[DFT-PBEsol] tetragonal Ba4ScSbTa2O12 [P4/mmm], +2% uniaxial strain along [110], other dimensions held: calculated energy band gap = 0.00 eV
[WC] wurtzite AlP [P6_3mc]: calculated energy band gap = 1.87 eV; vs observed: AlP (zincblende, F-43m): band gap 2.45 eV (298 K, indirect)
[HSE06@PBE] monoclinic KAgN2O4 [Cm]: calculated energy band gap = 3.90 eV
[PBE0@PBE] rhombohedral OICl [R-3]: calculated energy band gap = 2.81 eV
[DFT-r2SCAN] tetragonal Ta6RhPt [P4/mmm], on the lattice of W6RhPt: calculated energy band gap = 0.00 eV
[HSE06@PBE] rhombohedral ordered K0.5Li0.5BiO3 [R32], on the lattice of KLiNb2O6: calculated energy band gap = 1.43 eV
[DFT-PBEsol] trigonal PbSi3C4 [P3m1], -0.75% uniaxial strain along [11-20] (remark: doubtful: the gap is so narrow that the bands may be crossed or inverted): calculated energy band gap = 0.10 eV
[HSE06@PBE] rhombohedral KIO3, started as R3m: calculated energy band gap = 3.49 eV; vs observed: KIO3 (P1): optical gap 4.02 eV (single crystal, 298 K, optical absorption edge)
[PBE+D3(BJ)] orthorhombic Si2GeO6 [C222], +2% biaxial strain in the (100) plane: calculated energy band gap = 4.39 eV
[HSE06@PBE] rhombohedral SrSnS3 [R3m]: calculated energy band gap = 0.67 eV
[rSCAN] cubic perovskite RbZnF3 [Pm-3m], +0.75% shear strain between [110] and [001]: calculated energy band gap = 4.85 eV
[DFT-PBE] trigonal ZrSi3C2Ge2 [P3m1]: calculated energy band gap = 0.00 eV
[rSCAN] MoSeTe, 2D slab, +1.5% uniaxial strain in its plane, at right angles to a shortest lattice vector, other dimensions held: calculated energy band gap = 1.26 eV
[DFT-HSE06] AlBAs2, 2D slab, on the lattice of AlBP2: calculated energy band gap = 2.13 eV
[r2SCAN+rVV10] rhombohedral LiFeHf2O6 [R3]: calculated energy band gap = 2.04 eV
[RPBE] rhombohedral ordered Ta0.75Nb0.25Co2 [R3m], spins ferromagnetic: calculated energy band gap = 0.00 eV
[GW (G₀W₀@PBE)] rocksalt PbTe [Fm-3m]: calculated energy band gap = 0.99 eV; vs observed: band gap 0.31 eV (direct)
[GW (G₀W₀@LDA)] tetragonal perovskite PbTiO3: calculated energy band gap = 3.51 eV
[DFT-r2SCAN] orthorhombic Ca2OF2 [Cmmm], at 4.5 GPa: calculated energy band gap = 3.51 eV
[vdW-DF2] monoclinic TiIr3O8 [P2/m], +2% uniaxial strain along [001]: calculated energy band gap = 0.00 eV
[DFT-r2SCAN] BaSrTi2O6 [P4/mmm]: calculated energy band gap = 2.11 eV; vs observed: Ba0.5Sr0.5TiO3 (alloy, Pm-3m): optical gap 3.05 eV (film, spin-coated at 5500 rpm on Si, annealed at 850 C, Tauc plot from reflectance)
[HSE03] hexagonal SrSnO3 [P6_3/mmc]: calculated energy band gap = 3.46 eV; vs observed: SrSnO3 (orthorhombic perovskite, Pnma): band gap 4.27 eV (indirect)
[DFT-r2SCAN] trigonal BeCd2S2Se [P3m1]: calculated energy band gap = 1.41 eV
[DFT-PBEsol] monoclinic HfMn3Fe3Ge6 [P2], +1% uniaxial strain along [100]: calculated energy band gap = 0.00 eV
[DFT-PBEsol] monoclinic Hf2TiGeO8 [P2], -0.75% uniaxial strain along [001]: calculated energy band gap = 3.05 eV
[DFT (LDA)] trigonal MgSnO2 [P3m1]: calculated energy band gap = 0.98 eV
[PW91] PtSe2, 2D slab, -2.4% uniaxial strain in its plane, at right angles to a shortest lattice vector: calculated energy band gap = 1.25 eV
[DFT-PBEsol] hexagonal ordered W0.8Mo0.2N [P-6m2], -0.8% biaxial strain in the (0001) plane: calculated energy band gap = 0.00 eV
[DFT-PBEsol] trigonal ordered In0.5Al0.5Sb [P3m1]: calculated energy band gap = 0.45 eV
[r2SCAN+rVV10] trigonal TaPbS3Te [P3m1], at 0.5 GPa: calculated energy band gap = 0.00 eV
[mBJ] trigonal AlBN2 [P3m1], at 16 GPa: calculated energy band gap = 5.72 eV
[GLLB-SC] HT-LiCoO2, -1% biaxial strain in the (11-20) plane: calculated energy band gap = 2.53 eV